Simulation summary

Crystal	Space group	Theory	Result
lithium metagermanate	Cc, No. 9	rigid-ion Morse (force field)	Voigt–Reuss–Hill shear modulus 31.18 GPa; VRH Young's modulus 80.79 GPa; Poisson's ratio (Hill) 0.295; longitudinal sound speed in the polycrystalline material 5.601 km/s; transverse sound velocity v<sub>t</sub> of the polycrystalline aggregate 3.018 km/s; elastic Debye temperature θ<sub>D</sub> 452.8 K
Ni1 Si2 Y2 Zn1	Pmm2, No. 25	PET-OMat-S (machine-learned potential)	Voigt–Reuss–Hill shear modulus 53.25 GPa; VRH Young's modulus 133.8 GPa; Poisson's ratio (Hill) 0.256; longitudinal sound speed in the polycrystalline material 5.578 km/s; transverse sound velocity v<sub>t</sub> of the polycrystalline aggregate 3.193 km/s; elastic Debye temperature θ<sub>D</sub> 396.0 K
F6 Mg1 Pd1	Fm-3m, No. 225	SevenNet-l3i5 (machine-learned potential)	Voigt–Reuss–Hill shear modulus 27.65 GPa; VRH Young's modulus 74.00 GPa; elastic constant C<sub>11</sub> 164.4 GPa; elastic constant C<sub>12</sub> 31.97 GPa; elastic constant C<sub>44</sub> 13.99 GPa; Poisson's ratio (Hill) 0.338
Al5 As1 N2 P2	Imm2, No. 44	PBEsol	Voigt–Reuss–Hill shear modulus 59.01 GPa; VRH Young's modulus 151.1 GPa; Poisson's ratio (Hill) 0.280; H<sub>V</sub> (empirical estimate) 8.910 GPa; longitudinal sound speed in the polycrystalline material 7.882 km/s
Ge1 N2 Si1 V4	P-6m2, No. 187	PET-OMAD-S (machine-learned potential)	Voigt–Reuss–Hill shear modulus 95.53 GPa; VRH Young's modulus 245.4 GPa; elastic constant C<sub>11</sub> 289.3 GPa; elastic constant C<sub>12</sub> 123.6 GPa; elastic constant C<sub>13</sub> 143.6 GPa; elastic constant C<sub>33</sub> 311.8 GPa
Ni2 Rh1 Zr3	P4/mmm, No. 123	SevenNet-l3i5 (machine-learned potential)	Voigt–Reuss–Hill shear modulus 24.59 GPa; VRH Young's modulus 70.24 GPa; elastic constant C<sub>11</sub> 191.1 GPa; elastic constant C<sub>12</sub> 145.7 GPa; elastic constant C<sub>13</sub> 151.9 GPa; elastic constant C<sub>33</sub> 181.9 GPa
InGaAl2P2Sb2	P2	PET-MAD-S 1.6 (machine-learned potential)	Voigt–Reuss–Hill shear modulus 31.41 GPa; VRH Young's modulus 80.17 GPa; largest normal-mode wavenumber at the simulation cell's Brillouin-zone center 374.6 1/cm; ΔH<sub>mix</sub> relative to InAlPSb (P2221) and GaAlPSb (P2221) 7.154 meV atom⁻¹; Poisson's ratio (Hill) 0.276; H<sub>V</sub> (empirical estimate) 4.743 GPa
Bi1 Li1 Te2	R-3m, No. 166	PET-OMAD-S (machine-learned potential)	Voigt–Reuss–Hill shear modulus 17.27 GPa; VRH Young's modulus 43.64 GPa; elastic constant C<sub>11</sub> 59.90 GPa; elastic constant C<sub>12</sub> 19.85 GPa; elastic constant C<sub>13</sub> 20.72 GPa; elastic constant C<sub>33</sub> 39.36 GPa
Ba1 I1 Sb1 Sr1	R3m, No. 160	PET-OMat-S (machine-learned potential)	Voigt–Reuss–Hill shear modulus 10.86 GPa; VRH Young's modulus 27.49 GPa; elastic constant C<sub>11</sub> 38.96 GPa; elastic constant C<sub>12</sub> 13.35 GPa; elastic constant C<sub>13</sub> 12.20 GPa; elastic constant C<sub>33</sub> 26.19 GPa
Al2 B1 Lu1 Os2	P4/mmm, No. 123	PET-OMat-S (machine-learned potential)	Voigt–Reuss–Hill shear modulus 88.83 GPa; VRH Young's modulus 224.9 GPa; elastic constant C<sub>11</sub> 397.1 GPa; elastic constant C<sub>12</sub> 76.17 GPa; elastic constant C<sub>13</sub> 62.90 GPa; elastic constant C<sub>33</sub> 269.5 GPa
MgZrN2	R-3m	PBEsol	Voigt–Reuss–Hill shear modulus 131.5 GPa; VRH Young's modulus 320.1 GPa; elastic constant C<sub>11</sub> 437.8 GPa; elastic constant C<sub>12</sub> 100.1 GPa; elastic constant C<sub>13</sub> 71.90 GPa; elastic constant C<sub>33</sub> 348.0 GPa
Sb2 Se3 Sn2 Te2	Cm, No. 8	PBEsol	Voigt–Reuss–Hill shear modulus 20.08 GPa; VRH Young's modulus 51.25 GPa; Poisson's ratio (Hill) 0.276; longitudinal sound speed in the polycrystalline material 3.242 km/s; transverse sound velocity v<sub>t</sub> of the polycrystalline aggregate 1.803 km/s; elastic Debye temperature θ<sub>D</sub> 194.4 K